DFT results

According to PBEsol, tetragonal Cu₉Ga₂Zn (P4/mmm, tetragonal) has an electronic DOS in a window of about ±0.4 eV centered on the Fermi energy of 0.272 states/eV per atom.